DFT results

When akimotoite (MgSiO3) is calculated with rigid-ion Morse (force field), the stiffness matrix element C44 is 64.17 GPa, the Voigt-Reuss-Hill Poisson ratio ν_VRH is 0.322, the polycrystalline longitudinal sound velocity is 9.001 km/s, the polycrystalline shear wave velocity is 4.616 km/s and the Debye temperature from elastic constants is 733.1 K. Measurements on it find a C44 of 106 GPa (ilmenite, single crystal), a Poisson's ratio of 0.24 (akimotoite), a longitudinal speed of sound of 10.1 km/s (ilmenite, 298 K, isotropic average from elastic moduli), a transverse speed of sound of 5.9 km/s (ilmenite, 298 K, isotropic aggregate (VRH)) and a Debye temperature of 943 K (ilmenite, 298 K, from elastic constants, from room-temperature elastic moduli). We ran PET-OMat-S (machine-learned potential) on CaAl2PbSi (P3m1) and found that its stiffness matrix element C44 is 1.61 GPa. We ran PET-OMat-S (machine-learned potential) on tetragonal Ru2CoPtAl4 (P4/mmm, no. 123) and found that its stiffness matrix element C44 is 104.1 GPa, its Voigt-Reuss-Hill Poisson ratio ν_VRH is 0.280, its polycrystalline longitudinal sound velocity is 5.968 km/s, its polycrystalline shear wave velocity is 3.298 km/s and its Debye temperature from elastic constants is 461.2 K. We ran r2SCAN meta-GGA on tetragonal TaNS (P4/nmm, no. 129) and found that its stiffness matrix element C44 is 58.33 GPa, its Voigt-Reuss-Hill Poisson ratio ν_VRH is 0.341, its polycrystalline longitudinal sound velocity is 5.774 km/s, its polycrystalline shear wave velocity is 2.837 km/s and its Debye temperature from elastic constants is 405.4 K. When tetragonal ordered Ta0.8Nb0.2C (I4/mmm, no. 139) is calculated with SevenNet-l3i5 (machine-learned potential), the stiffness matrix element C44 is 115.0 GPa. When rhombohedral MgZnSi2O6 (R3, no. 146) is calculated with rigid-ion Morse (force field), the stiffness matrix element C44 is 63.73 GPa, the Γ-point frequency of the computational cell's topmost phonon branch is 920.5 cm^-1, the Voigt-Reuss-Hill Poisson ratio ν_VRH is 0.322, the polycrystalline longitudinal sound velocity is 8.250 km/s, the polycrystalline shear wave velocity is 4.229 km/s and the Debye temperature from elastic constants is 674.0 K. We ran MACE-MPA-0 (machine-learned potential) on rhombohedral Mg2In3AlO8 (R-3m, no. 166) and found that its stiffness matrix element C44 is 60.41 GPa. We ran PET-OMat-S (machine-learned potential) on TaNbWCo9 (R3m) and found that its stiffness matrix element C44 is 105.8 GPa, its Γ-point frequency of the computational cell's topmost phonon branch is 284.5 cm^-1, its Ta2WCo9–Nb2WCo9 mixing energy (R3m endmembers as reference) is 0.183 meV atom⁻¹, its Voigt-Reuss-Hill Poisson ratio ν_VRH is 0.278, its polycrystalline longitudinal sound velocity is 5.788 km/s and its polycrystalline shear wave velocity is 3.212 km/s. When rhombohedral ordered InP0.8As0.2 (R3m, no. 160) is calculated with GFN1-xTB (tight binding), the stiffness matrix element C44 is 19.40 GPa. We ran Stillinger-Weber (force field) on trigonal Cd2HgS2Te (P3m1, no. 156) and found that its stiffness matrix element C44 is 24.50 GPa, its Voigt-Reuss-Hill Poisson ratio ν_VRH is 0.298, its polycrystalline longitudinal sound velocity is 3.787 km/s, its polycrystalline shear wave velocity is 2.030 km/s and its Debye temperature from elastic constants is 223.2 K. We ran MACE-MPA-0 (machine-learned potential) on trigonal Mg2CdZn3O6 (P3m1, no. 156) and found that its stiffness matrix element C44 is 56.10 GPa. When MnFeCo (P3m1) is calculated with SevenNet-0 (machine-learned potential), the stiffness matrix element C44 is 48.10 GPa, the Voigt-Reuss-Hill Poisson ratio ν_VRH is 0.393, the polycrystalline longitudinal sound velocity is 7.064 km/s, the polycrystalline shear wave velocity is 2.967 km/s and the Debye temperature from elastic constants is 451.8 K.